Simulation summary

Pb<sub>3</sub>As<sub>2</sub>O<sub>8</sub> [C2/m] / HSE06 / calculated E<sub>g</sub> (direct) 4.548 eV
NaCl-type GaTe, at 6 GPa / v2-sregTM / calculated electronic band gap 0.00 eV [experimental value: GaTe (C2/m) at ambient pressure: band gap 1.66 eV (298 K)]
In<sub>3</sub>Cu<sub>4</sub>Ni<sub>4</sub>Pd [P3m1], at 9 GPa / r2SCAN+rVV10 / density of states within about 0.4 eV of the Fermi energy 0.473 states/eV per atom
Ni<sub>6</sub>Ti<sub>7</sub> [R-3m], -0.75% biaxial strain in the (0001) plane / HSE06 / calculated electronic band gap 0.00 eV